DFT results

hexagonal Os (P6$_3$/mmc, #194), freestanding NW (wire axis ∥ [2$\bar{1}$$\bar{1}$0], D = 0.63 nm), 6-atom repeat unit, axial transport at 300 K / DFT (r2SCAN) (remark: not checked against measurements; its moments are unsure; another spin state competes) / ballistic conductance G with a rigid -0.2 eV shift of the Fermi level: 6.00 G₀ / ballistic conductance G with a rigid -0.1 eV shift of the Fermi level: 5.76 G₀ / ballistic conductance G with a rigid +0.1 eV shift of the Fermi level: 5.05 G₀ / ballistic conductance G with a rigid +0.2 eV shift of the Fermi level: 5.04 G₀
tetragonal NbAs (I4$_1$md, #109), freestanding NW (wire axis ∥ [110], D = 0.8 nm), 14 atoms per unit cell, composition Nb$_7$As$_7$, T = 300 K, transport along the wire axis / PBEsol + non-self-consistent spin-orbit coupling on rescaled r2SCAN geometries (remark: not checked against measurements; partly reconstructed from the ideal cut) / conductance in the ballistic limit: 2.16 G₀ / specific ballistic conductance G$_b$/A: 0.336 ×10¹⁵ S/m² / ballistic conductance per unit area relative to bulk: 6.43 / conductivity normalised by its bulk value at the same constant τ: 4.54
cubic Al (Fm$\bar{3}$m, #225), freestanding NW (wire axis ∥ [100], D = 1.51 nm), 45-atom repeat unit, axial transport at 300 K / RPBE on rescaled r2SCAN geometries (remark: not checked against measurements) / conductance in the ballistic limit: 25.2 G₀ / specific ballistic conductance G$_b$/A: 1.05 ×10¹⁵ S/m² / ballistic conductance per unit area relative to bulk: 0.687 / conductivity normalised by its bulk value at the same constant τ: 0.593
W (Im-3m), free-standing 1.65 nm diameter [111] nanowire, 37 atoms per repeat, 300 K, current along the wire / RPBE on rescaled r2SCAN geometries (remark: not checked against measurements) / ballistic conductance G with a rigid -0.2 eV shift of the Fermi level: 24.3 G₀ / ballistic conductance G with a rigid -0.1 eV shift of the Fermi level: 26.2 G₀ / ballistic conductance G with a rigid +0.1 eV shift of the Fermi level: 31.1 G₀ / ballistic conductance G with a rigid +0.2 eV shift of the Fermi level: 32.7 G₀